* wurtzite Ga0.75Sc0.25N with oxygen substituted on 12.5% of anion sites and a compensating cation-vacancy concentration of 4.17% of cation sites, fully relaxed, single Ga34Sc12N42O6 SQS: r²SCAN+rVV10 (remark: this method missed its lab check) ordinary component of the high-frequency dielectric tensor, E ⊥ c 5.36, out-of-plane optical dielectric constant (parallel to c) 5.39